r2SCAN+U run on La2MnGaO6 (No. 14) finished: mean Bader basin volume (La) = 17.4 Å³, mean Bader basin volume (Mn) = 7.6 Å³, mean Bader basin volume (Ga) = 6.8 Å³, mean Bader basin volume (O) = 11.9 Å³
r2SCAN+rVV10 run on Cu2SnTe4 (No. 121) finished: mean Bader basin volume (Cu) = 16.2 Å³, mean Bader basin volume (Sn) = 25.5 Å³, mean Bader basin volume (Te) = 35.5 Å³
HSE06 run on Bi5TiNbWO15 (C2) finished: calculated least direct gap = 3.20 eV, calculated band gap with spin-orbit coupling = 3.01 eV, calculated least direct gap with spin-orbit coupling = 3.06 eV
r²SCAN run on InVO4 (No. 63) finished: elastic constant (C44) = 49.0 GPa, elastic constant (C55) = 52.3 GPa, elastic constant (C66) = 36.6 GPa
r²SCAN run on MgAu4Al3 (No. 139) finished: mean Bader charge (Mg) = 1.65 e, mean Bader charge (Au) = -1.73 e, mean Bader charge (Al) = 1.76 e
r²SCAN run on As (Im-3m) finished: mean Bader charge (As) = 0.00 e
r²SCAN run on RhIr2 (No. 123), 193Ir Mössbauer spectrum finished: mean isomer shift against Ir metal = 0.26 mm/s
HSE06 run on RbLa(SO4)2 (No. 13) finished: calculated band gap = 7.57 eV
r²SCAN run on Pd7Au5 (No. 12) finished: reflectance (450 nm) = 57 %, reflectance (550 nm) = 61 %, reflectance (633 nm) = 63 %, reflectance (650 nm) = 63 %
r²SCAN run on La5Fe2Ag (I4/mcm) finished: magnetic moment = 0.00 μB per atom
HSE06 run on CsKGa2Br8 (No. 148) finished: calculated band gap = 4.94 eV
r²SCAN run on Zr2Pd9Bi (No. 123) finished: bulk modulus = 165 GPa
r²SCAN run on Ba2Sr3InAl5 (No. 187) finished: electrons per atom (filled shells, Ba 5p) = 5.9, band centre from the Fermi level (filled shells, Ba 5p) = -13.69 eV, electrons per atom (filled shells, In 5s) = 1.6, band centre from the Fermi level (filled shells, In 5s) = -4.79 eV, electrons per atom (filled shells, In 5p) = 3.4, band centre from the Fermi level (filled shells, In 5p) = -0.60 eV
r²SCAN run on Sc3OsC4 (No. 12) finished: unscreened plasma energy of free electrons = 2.98 eV, least unscreened plasma energy over polarisations = 1.88 eV, lowest plasmon = 22.29 eV, sunlight absorbed by an opaque piece = 55 %, daylight through a 10 nm film = 31 %, width of hyperbolic range = 0.17 eV
r²SCAN run on Ca4RhCu (No. 15) finished: reflectance (450 nm) = 46 %, reflectance (550 nm) = 57 %, reflectance (633 nm) = 61 %, reflectance (650 nm) = 62 %
r²SCAN run on SrS2O7 (P-1) finished: electron density of states mass = 0.64 m_e, effective density of conduction states at 300 K = 1.3e+19 per cm³, distance to the next conduction band = 1.01 eV, hole mass = 27 m_e, hole density of states mass = 19 m_e, effective density of valence states at 300 K = 2.1e+21 per cm³